DFT results

| compound | symmetry | functional | result |
|---|---|---|---|
| Ca₂GeP₂ | Cmc2₁ | DFT (r2SCAN) | largest linear electro-optic coefficient 3.36 pm/V; maximum n³r 114 pm/V; highest n³r normalized by the relative permittivity in the field direction 6.07 pm/V |
| ZnInAlTe3Se | P1 | r2SCAN and r2SCAN+rVV10 | largest linear electro-optic coefficient 6.30 pm/V; maximum n³r 144 pm/V; highest n³r normalized by the relative permittivity in the field direction 13.3 pm/V |
| Al₃Si₂O₇(OH)₃ | P1̄ | DFT (r2SCAN) | largest linear electro-optic coefficient 0.00 pm/V; maximum n³r 0.00 pm/V; highest n³r normalized by the relative permittivity in the field direction 0.00 pm/V |
| Ti₂FePtSb₂ | I4̄2d | DFT (r2SCAN) | largest linear electro-optic coefficient 1.72 pm/V; maximum n³r 147 pm/V; highest n³r normalized by the relative permittivity in the field direction 4.34 pm/V |
| BaSiTeO₆ | P312 | DFT (r2SCAN) | largest linear electro-optic coefficient 1.48 pm/V; maximum n³r 8.79 pm/V; highest n³r normalized by the relative permittivity in the field direction 0.86 pm/V |
| ordered Hf₀.₇₅Zr₀.₂₅O₂ | P1 | DFT (r2SCAN) | largest linear electro-optic coefficient 7.11 pm/V; maximum n³r 72.4 pm/V; highest n³r normalized by the relative permittivity in the field direction 3.11 pm/V |
| sodium trithiophosphate | Cmc2₁ | DFT (r2SCAN) | largest linear electro-optic coefficient 1.57 pm/V; maximum n³r 9.15 pm/V; highest n³r normalized by the relative permittivity in the field direction 1.07 pm/V |
| CuBe₂GaTe₄ | I4̄2m | r2SCAN and r2SCAN+rVV10 | largest linear electro-optic coefficient 2.32 pm/V; maximum n³r 59.3 pm/V; highest n³r normalized by the relative permittivity in the field direction 5.79 pm/V |
| ZnBeSe2 | Cm | DFT (r2SCAN) | largest linear electro-optic coefficient 1.25 pm/V; maximum n³r 18.7 pm/V; highest n³r normalized by the relative permittivity in the field direction 2.16 pm/V |
| Ag3PS4 | P-43n | DFT (r2SCAN) | largest linear electro-optic coefficient 4.19 pm/V; maximum n³r 72.6 pm/V; highest n³r normalized by the relative permittivity in the field direction 5.45 pm/V; index of refraction (n) 2.587 |
| Lu₃TaO₇ | C222₁ | DFT (r2SCAN) | largest linear electro-optic coefficient 0.77 pm/V; maximum n³r 6.74 pm/V; highest n³r normalized by the relative permittivity in the field direction 0.32 pm/V |
| stannum indium sulfide | R3m | DFT (r2SCAN) | largest linear electro-optic coefficient 4.59 pm/V; maximum n³r 78.9 pm/V; highest n³r normalized by the relative permittivity in the field direction 5.90 pm/V |
| polar orthorhombic zirconium dioxide | - | DFT (r2SCAN) | largest linear electro-optic coefficient 9.30 pm/V; maximum n³r 102 pm/V; highest n³r normalized by the relative permittivity in the field direction 3.68 pm/V |
| monoclinic calcium pyroniobate | - | DFT (r2SCAN) | largest linear electro-optic coefficient 18.0 pm/V; maximum n³r 174 pm/V; highest n³r normalized by the relative permittivity in the field direction 5.17 pm/V |
| RBBF | R32 | DFT (r2SCAN) | largest linear electro-optic coefficient 0.49 pm/V; maximum n³r 1.61 pm/V; highest n³r normalized by the relative permittivity in the field direction 0.33 pm/V |
| LuBiO3 | C2/c | DFT (r2SCAN) | largest linear electro-optic coefficient 0.00 pm/V; maximum n³r 0.00 pm/V; highest n³r normalized by the relative permittivity in the field direction 0.00 pm/V |